Calculated properties

Within DFT-r2SCAN, the random-alloy phase of Cu2Hg0.5Mn0.5GeS4 (Pmn21) is found to have a V/N of 19.4 Å³ per atom.